{"formula": "Mg2Pd", "sg": "Pnma, orthorhombic", "case": "wavelength: 633, thickness: 10", "xc": "r2SCAN", "chroma C*": 12, "fraction of incident solar radiation absorbed by a flat surface [%]": 22, "visible light transmission (VLT) at 10 nm film thickness [%]": 37, "hyperbolic bandwidth [eV]": 0.00, "polarised reflectance contrast ΔR at 633 nm [points]": 4}